[HSE06] ordered Mg₀.₂Cd₀.₄Zn₀.₄O (space group Cm): cell volume per atom = 13.5 Å3/atom